DFT results

r2SCAN on r2SCAN+rVV10 geometries predicts that a Hf atom (in C2H7HfO3; bonded to 3 O, and to 2 O of the surface) of the adsorbed product of the step O-Hf(OMe)3* + H2O → O-Hf(OH)(OMe)2* + MeOH (earlier: Hf(OMe)4 monomer binds at O-H and loses OMe as MeOH) on α-cristobalite SiO2(101) with 4.9 single silanols per nm² (coverage 0.61 per nm²) (remark: the product may have lower forms) has a Hf Bader charge (ground state) of 2.60 e, a q_Bader(Hf) with the core hole (hole charge included) of 2.76 e and a screening electrons gained by the adsorbate with the core hole (Bader count, which overstates charge transfer) of 0.29.
RPBE//rev-vdW-DF2 predicts that the surface reaction MoO(C2H5)Cl2_ads → MoOCl2_ads + C2H5_ads over Mo(110) (remark: this method puts whole depositions too far uphill) has an energy of reaction with all species adsorbed separately of -0.35 eV.
a collision-limit estimate on ωB97M(2)//PBE0-D3(BJ) with Lindemann falloff gives the gas-phase reaction CH3CHNCH3 → CH3CHNCH2 + H (remark: not checked against measurements) a common logarithm of an upper bound to k in s⁻¹ at 300 °C, N2 bath gas at 100 Pa of -17.3.
rev-vdW-DF2 predicts that an adlayer of CH3 on Al/Rh-terminated RhAl(110) (1.01 nm² cell) (remark: the surface itself rearranges; a forced packing, past saturation; may be far too high, as forms that rebuild the surface were set aside) has a surface work function at 12.9 adsorbates/nm² of 4.32 eV and an average QTAIM (Bader) charge per adsorbate at 12.9 nm⁻² of -0.42 e.
ωB97M-V//ωB97X-D3(BJ) gives the reaction SF5Cl(g) → SF5(g) + Cl(g) (remark: not checked against measurements) a D_0 of 2.50 eV.
HISS predicts that a N-on-O substitution in indium gallium zinc oxide InGaZnO4 (P2/m, #10) (cation-ordered structure, O site coordinated by 2 Ga + 2 Zn, average distance 1.99 Å, total magnetic moment 2 μB for q = +1 and 1 μB for q = 0, metastable configuration for q = 0) (remark: one charge is never the lowest (negative U)) has a ΔQ in the one-dimensional configuration coordinate diagram (+1/0) of 2.49 amu^½ Å and a maximum atomic displacement between charge states +1 and 0 of 0.15 Å.
DFT (PBEsol) predicts that Pd randomly substituted for Si in palladium silicide PdSi (Pnma, #62) (12% of Si sites, equivalent to 6.2 per 100 total lattice sites) (remark: a cell changed shape, which a film might not allow) has an rms displacement u_rms of atoms from their lattice sites of 0.22 Å and a largest principal strain against the perfect crystal at equal volume (in any cell, uncertain by up to 2 points) of 7.7 %.
DFT (r2SCAN) gives zinc blende AlN co-doped with 25% Mg and 12.5% Ta on the cation sites (zero external stress, random alloy modelled by one Al30Mg12Ta6N48 SQS) (remark: not checked against measurements) a lattice parameter a of 4.512 Å.
LAK predicts that N interstitial in a stack of monoclinic HfO2(010) between two TiN(001) electrodes with 7.5 more O per nm² (in the outermost electrode plane at interface 1, 9.4×10¹³ cm⁻²) (remark: one site in one model; only its sign was checked against measurements) has a change in the barrier to electrons at the gate electrode (positive when the effective work function goes up) of 0.07 eV.
ωB97X-D3(BJ) predicts that the transition-state structure for vapor-phase formation of MoO(NH2)F3 and SiF(OSiH3)3 from MoOF4 and Si(NH2)(OSiH3)3 (singlet path; second reactant: a molecular model of an amino group on oxide; surface modeled: silicon oxynitride) has a magnitude of ν_imag of 61 cm⁻¹ and a Hirshfeld partial charge summed over the first reactant's atoms of 0.04 e.
r2SCAN+rVV10 gives pseudomorphic Ag on bare WC(0001), ending in W (1 monolayer) a work function of 4.94 eV, a closest film–substrate contact to W, first film layer of 2.90 Å, a Bader charge per atom in the first layer of -0.19 e, an absolute Hirshfeld spin moment per atom of the top layer of 0.00 μB and a surface-layer d-band centre with respect to the Fermi level of -4.37 eV.
r2SCAN+rVV10 gives the reaction Cr(acac)* + Hacac(g) → Cr(acac)2* + H* (on O) at a top Cr atom (originally bonded to 5 O) on bare Cr2O3(01-12) (1.32 nm² cell) (remark: not checked against measurements; a state may be metastable; crowded by its periodic images) a reaction energy of the ligand's uptake of -1.71 eV.
HSE06-D3(BJ)//r2SCAN+rVV10 gives the reaction ZrH3* + F* → Zr vacancy + ZrH3F(g) at a top Zr atom (originally bonded to 6 F) on β-ZrF4(100) surface (1.54 nm² slab cell) (remark: not checked against measurements) an energy required for desorption of the etch product of 3.60 eV.
r2SCAN ΔSCF on r2SCAN+rVV10 geometries predicts that an O atom (in COS; bonded to C) of reacted COS (inserted into a surface Si-Si bond) on Si(100)-(2×1), with one H on each dimer atom (coverage 0.85 per nm²) (remark: not checked against measurements; other products may be lower; less sure, as electrons probably drifted into a level that the hole pulls down) has an O 1s BE shift (reference: O attached to C in COS vapor) of -4.69 eV and a final-state component ΔE_final of the O 1s shift from O bonded to C in COS gas of -2.80 eV.
ωB97M-V/SMD//B3LYP-D4 predicts that the second transition state of Si-O bond rupture in the wet etching of SiO2 by aqueous HF2⁻ (cluster model Si(OH)3-OSi(OH)3) (3 further explicit waters, etchant at 1 mol/L, associative path; at this point: H transfer) has a Si-O WBO (bond to leaving group) of 0.40, an IAO charge on the central Si atom of 1.92 e and an IAO partial charge of the leaving oxygen atom of -0.91 e.
RPBE on rescaled rev-vdW-DF2 geometries predicts that Cu(110) with one Cu atom 3.7 Å below the surface replaced by Ag (remark: the same calculation in rev-vdW-DF2 missed its lab check on pure metals) has a substitution energy of Ag for Cu relative to bulk Ag and bulk Cu of 0.41 eV.